DFT results

Q: What does r²SCAN+U shifted to the HSE06 gap give for MgMn₂V₄O₁₂ in C2, monoclinic?
A: The n(0) is 2.14, the electronic part of the relative permittivity (εel) is 4.58, the refractive index at 589 nm is 2.34, the Δn(λ → ∞) is 0.062, the birefringence at 589 nm is 0.184 and the threshold energy for direct absorption of 1 per micrometer is 2.29 eV.

Task: estimate the r²SCAN+U shifted to the HSE06 gap result for Fe₂Mo₂O₇(SeO₃)₂·H₂O in C2/c, monoclinic.
Answer: n(0) 2.08, electronic part of the relative permittivity (εel) 4.32, refractive index at 589 nm 2.16, Δn(λ → ∞) 0.159, birefringence at 589 nm 0.172 and Abbe no. 18

Task: estimate the r²SCAN shifted to the HSE06 gap result for pyrochlore Eu₂Hf₂O₇.
Answer: n(0) 2.01, electronic part of the relative permittivity (εel) 4.06, refractive index at 589 nm 2.07, Abbe no. 19, threshold energy for direct absorption of 1 per micrometer 3.19 eV and calculated onset–gap separation (E_onset − E_gap) 0.23 eV

Q: What does r²SCAN+rVV10 shifted to the HSE06 gap give for BaP₃ in P2₁/c, monoclinic?
A: The n(0) is 2.98, the electronic part of the relative permittivity (εel) is 8.87, the refractive index at 589 nm is 3.51, the Δn(λ → ∞) is 0.277, the birefringence at 589 nm is 0.469 and the threshold energy for direct absorption of 1 per micrometer is 2.28 eV.

Task: estimate the r²SCAN+rVV10 shifted to the HSE06 gap result for SrMgSnSe₄ in Fdd2, orthorhombic.
Answer: n(0) 2.41, electronic part of the relative permittivity (εel) 5.79, refractive index at 589 nm 2.59, Δn(λ → ∞) 0.178, birefringence at 589 nm 0.248 and Abbe no. 8.4

Task: estimate the r²SCAN shifted to the HSE06 gap result for Ba₂Ti₆O₁₁N₂ in Cm, monoclinic.
Answer: n(0) 2.33, electronic part of the relative permittivity (εel) 5.43, refractive index at 589 nm 2.46, Δn(λ → ∞) 0.178, birefringence at 589 nm 0.272 and Abbe no. 12

Q: What does r²SCAN+rVV10 shifted to the HSE06 gap give for KCrAs₂OSe₆ in C2, monoclinic?
A: The n(0) is 2.57, the electronic part of the relative permittivity (εel) is 6.61, the refractive index at 589 nm is 3.10, the Δn(λ → ∞) is 0.240, the birefringence at 589 nm is 0.458 and the threshold energy for direct absorption of 1 per micrometer is 2.05 eV.

Q: What does r²SCAN shifted to the HSE06 gap give for Li₃Gd(BO₃)₂ in P2₁/c, monoclinic?
A: The n(0) is 1.64, the electronic part of the relative permittivity (εel) is 2.69, the refractive index at 589 nm is 1.65, the Δn(λ → ∞) is 0.043, the birefringence at 589 nm is 0.045 and the Abbe no. is 74.

Q: What does r²SCAN+rVV10 shifted to the HSE06 gap give for Rb₃Tm₃ThTe₈ in R-3m, rhombohedral?
A: The n(0) is 2.50, the electronic part of the relative permittivity (εel) is 6.23, the refractive index at 589 nm is 2.84, the Δn(λ → ∞) is 0.209, the birefringence at 589 nm is 0.405 and the threshold energy for direct absorption of 1 per micrometer is 2.58 eV.

Task: estimate the r²SCAN+rVV10 shifted to the HSE06 gap result for C15H16N2O3S in P-1.
Answer: n(0) 1.76, electronic part of the relative permittivity (εel) 3.11, refractive index at 589 nm 1.82, Δn(λ → ∞) 0.193, birefringence at 589 nm 0.221 and Abbe no. 20

Task: estimate the r²SCAN shifted to the HSE06 gap + spin-orbit coupling result for Pb₃P₆O₆N₈ in P-3, trigonal.
Answer: n(0) 2.12, electronic part of the relative permittivity (εel) 4.49, refractive index at 589 nm 2.18, Δn(λ → ∞) 0.034, birefringence at 589 nm 0.038 and Abbe no. 27

Q: What does r²SCAN shifted to the HSE06 gap give for TlCrPuO6 in P-31c?
A: The n(0) is 2.69, the electronic part of the relative permittivity (εel) is 7.26, the refractive index at 589 nm is 3.13, the Δn(λ → ∞) is 0.495, the birefringence at 589 nm is 0.518 and the threshold energy for direct absorption of 1 per micrometer is 1.81 eV.

Q: What does r²SCAN+rVV10 shifted to the HSE06 gap give for α-WCl₆?
A: The n(0) is 2.37, the electronic part of the relative permittivity (εel) is 5.60, the refractive index at 589 nm is 2.73, the Δn(λ → ∞) is 0.036, the birefringence at 589 nm is 0.071 and the threshold energy for direct absorption of 1 per micrometer is 2.59 eV.

Task: estimate the r²SCAN shifted to the HSE06 gap result for Ra₂LaNbO₆ in C2/m, monoclinic.
Answer: n(0) 2.07, electronic part of the relative permittivity (εel) 4.29, refractive index at 589 nm 2.12, Δn(λ → ∞) 0.008, birefringence at 589 nm 0.009 and Abbe no. 31

Task: estimate the r²SCAN+rVV10 shifted to the HSE06 gap result for C17H12FNO in P-1.
Answer: n(0) 1.88, electronic part of the relative permittivity (εel) 3.52, refractive index at 589 nm 1.96, Δn(λ → ∞) 0.363, birefringence at 589 nm 0.443 and Abbe no. 13

Q: What does r²SCAN shifted to the HSE06 gap give for RaZnO2 in P3121?
A: The n(0) is 1.94, the electronic part of the relative permittivity (εel) is 3.75, the refractive index at 589 nm is 1.99, the Δn(λ → ∞) is 0.010, the birefringence at 589 nm is 0.009 and the Abbe no. is 24.

Q: What does r²SCAN shifted to the HSE06 gap give for TlAgBeF₄ in P2₁/m, monoclinic?
A: The n(0) is 1.75, the electronic part of the relative permittivity (εel) is 3.06, the refractive index at 589 nm is 1.78, the Δn(λ → ∞) is 0.032, the birefringence at 589 nm is 0.037 and the Abbe no. is 31.

Q: What does r²SCAN shifted to the HSE06 gap give for Sr₂YbRuO₆ in P2₁/c, monoclinic?
A: The n(0) is 2.23, the electronic part of the relative permittivity (εel) is 4.95, the refractive index at 589 nm is 2.36, the Δn(λ → ∞) is 0.018, the birefringence at 589 nm is 0.029 and the threshold energy for direct absorption of 1 per micrometer is 2.75 eV.

Task: estimate the r²SCAN+U shifted to the HSE06 gap result for Li₂CdCrCl₆ in P1, triclinic.
Answer: n(0) 1.77, electronic part of the relative permittivity (εel) 3.14, refractive index at 589 nm 1.80, Δn(λ → ∞) 0.033, birefringence at 589 nm 0.038 and Abbe no. 36

Task: estimate the r²SCAN+rVV10 shifted to the HSE06 gap result for Na₃NbBr₇ in Cm, monoclinic.
Answer: n(0) 1.84, electronic part of the relative permittivity (εel) 3.37, refractive index at 589 nm 1.88, Δn(λ → ∞) 0.068, birefringence at 589 nm 0.082 and threshold energy for direct absorption of 1 per micrometer 1.67 eV

Q: What does r²SCAN+U shifted to the HSE06 gap give for CaCoP₄O₁₂ in C2/c, monoclinic?
A: The n(0) is 1.59, the electronic part of the relative permittivity (εel) is 2.54, the refractive index at 589 nm is 1.61, the Δn(λ → ∞) is 0.021, the birefringence at 589 nm is 0.022 and the Abbe no. is 75.

Q: What does r²SCAN shifted to the HSE06 gap give for Sm3ReO7 in Amm2?
A: The n(0) is 2.18, the electronic part of the relative permittivity (εel) is 4.74, the refractive index at 589 nm is 2.11, the Δn(λ → ∞) is 0.076, the birefringence at 589 nm is 0.549 and the threshold energy for direct absorption of 1 per micrometer is 1.89 eV.

Task: estimate the r²SCAN shifted to the HSE06 gap result for EuSnSi₃O₉ in P-6c2, hexagonal.
Answer: n(0) 1.66, electronic part of the relative permittivity (εel) 2.76, refractive index at 589 nm 1.73, Δn(λ → ∞) 0.005, birefringence at 589 nm 0.003 and threshold energy for direct absorption of 1 per micrometer 2.36 eV

Task: estimate the r²SCAN+U shifted to the HSE06 gap result for KUO₃ in Pm-3m, cubic.
Answer: n(0) 2.00, electronic part of the relative permittivity (εel) 4.00, refractive index at 589 nm 2.05, Abbe no. 28, threshold energy for direct absorption of 1 per micrometer 5.01 eV and calculated onset–gap separation (E_onset − E_gap) 1.25 eV